First-principles data

Formula	Space group	Case	Theory	Result
ZnGeN2	R3m	cell parameters taken from ZnSiN2	PBE	mean NN distance 1.840 angstrom
CdPbTe2	P3m1	cell parameters taken from CdHgTe2	PBE	mean NN distance 2.869 angstrom; mean distance between the lead site and the 4 closest atoms 2.998 angstrom
ordered Sn0.0625Ge0.5625Si0.375	P3m1	(0001)-plane biaxial strain: +2.4%, cell clamped out of plane	PBE	mean NN distance 2.476 angstrom; d_min(Sn–first shell) 2.603 angstrom; maximum distance from Sn to its first-shell neighbors 2.650 angstrom
Co3GeSi2	Cmmm	+2% biaxial strain in the (010) plane, other dimensions held	PBEsol	mean NN distance 2.409 angstrom; d_min(Si–first shell) 2.380 angstrom; maximum distance from Si to its first-shell neighbors 2.866 angstrom
WMoO6	-	sheet, -0.75% biaxial strain in its plane	PBE	mean NN distance 1.800 angstrom; thickness excluding van der Waals radii 6.547 angstrom; d_min(Mo–first shell) 1.674 angstrom; maximum distance from Mo to its first-shell neighbors 1.674 angstrom
BeHg2Zn	P21	-1.5% uniaxial strain along [001], other dimensions held	PBEsol	mean NN distance 2.426 angstrom; d_min(Be–first shell) 2.356 angstrom; maximum distance from Be to its first-shell neighbors 2.563 angstrom
Hf2Pt2Se3S5	-	2D form, +1.5% equibiaxial in-plane strain	PBEsol	mean NN distance 2.480 angstrom; thickness excluding van der Waals radii 3.101 angstrom; d_min(Se–first shell) 2.474 angstrom; maximum distance from Se to its first-shell neighbors 2.675 angstrom
Ta2WGe6	C222	uniaxial strain ∥ [100]: -4.5%, transverse dimensions constant	PBE	mean NN distance 2.637 angstrom; d_min(W–first shell) 2.635 angstrom; maximum distance from W to its first-shell neighbors 2.911 angstrom
RhCoPt2	C2/m	uniaxial strain ∥ [001]: +2%, transverse dimensions constant	PBEsol	mean NN distance 2.665 angstrom; d_min(Pt–first shell) 2.657 angstrom; maximum distance from Pt to its first-shell neighbors 2.757 angstrom
FeCo2Ni	C2/m	+3% uniaxial strain along [010], other dimensions held	PBE	mean NN distance 2.497 angstrom; d_min(Ni–first shell) 2.506 angstrom; maximum distance from Ni to its first-shell neighbors 2.570 angstrom
VBrCl	Cm	uniaxial strain ∥ [100]: +1%, transverse dimensions constant	PBE+D3(BJ)	mean NN distance 2.517 angstrom; d_min(Br–first shell) 2.588 angstrom; maximum distance from Br to its first-shell neighbors 2.596 angstrom
vacancy-ordered double perovskite Cs2ZrI6	-	(001)-plane biaxial strain: +1.6%, cell clamped out of plane	PBEsol	mean NN distance 3.130 angstrom; d_min(I–first shell) 2.846 angstrom; maximum distance from I to its first-shell neighbors 2.854 angstrom